First-principles data

HSE06-D3(BJ)//r2SCAN+rVV10 run on OH-terminated amorphous HfO₂ (6.7 OH nm⁻²), reaction Ru(tmm)(CO)3 → Ru(tmm)(CO)2* + CO (Ru(tmm)(CO)3 = tricarbonyl(trimethylenemethane)ruthenium) at a full inhibitor layer of 3-hexyne (bound by hexyne + H* → C6H11*; 2.5 per nm²), 1.19 nm² periodic slab model (remark: not checked against measurements; a higher saddle may lie on the way; from a constrained structure, not a true saddle; one patch of a glass that a learned potential made) finished: transition-state energy (relative to the separated reactants) = 3.11 eV, activation barrier (from the adsorbed state) = 3.71 eV, shift of the transition-state energy by the inhibitor (inhibited less uninhibited surface, each at its best site) = 2.40 eV
PBEsol ΔSCF on r2SCAN+rVV10 geometries run on adsorbate-free Cu (111) facet, Cl atom (bonded to 3 Cu of the surface; one of 2 alike) of the adsorbed product of the step MoO2Cl* → MoO2* + Cl* (earlier: MoO2Cl2 dissociates at its bond to Cl), coverage = 1.14/nm2 (remark: not checked against measurements; the product may have lower forms) finished: core-level Cl 2p3/2 binding-energy shift (relative to Cl bonded to Mo in gaseous MoO2Cl2, after adding the adsorbate-free surface's work function) = -3.34 eV
RPBE//rev-vdW-DF2 run on dissociation of adsorbed cyclo[CH(SiCl)CHCHCHCH] into adsorbed Cp and adsorbed SiCl on Si-terminated C54-TiSi₂(111) (remark: not checked against measurements; the surface itself rearranges) finished: reaction energy (each species adsorbed separately) = 0.01 eV
PBE0-D3(BJ)//ωB97X-D3(BJ) run on gas-phase dissociative ionization e⁻ + Mo(NtBu)2Cl2 → Mo(NtBu)2Cl + Cl⁺ + 2 e⁻ (remark: not checked against measurements) finished: thermochemical threshold energy at 0 K = 17.18 eV